crystal & space group & theory & result \\
\hline
Fe2(SO4)3 & R-3 & r2SCAN+U & linear pressure coefficient of Eg 38.3 meV/GPa; calculated ∂Eg/∂(ln V) -1.97 eV; calculated V(∂Eg^dir/∂V) -2.00 eV; relative change in magnetic moment per unit volumetric strain, (dM/M)/(dV/V) -0.01; hydrostatic bulk modulus 51.4 GPa \\
Y4Au3Ge & Pmm2 & DFT-r2SCAN & CIE 1976 lightness 76; CIELAB a* (+ red, − green) 3; CIELAB b* 6; metric chroma C*ab 6 \\
Ba2Zr2O5 & Imma & DFT-r2SCAN & E_form -3.23 eV per atom \\
tetragonal Pd2La2O5 & P4_2/m, No. 84 & DFT-r2SCAN & hole eff. mass (ab plane) 7.2 mₑ; hole mass parallel to the c-axis 2.7 mₑ \\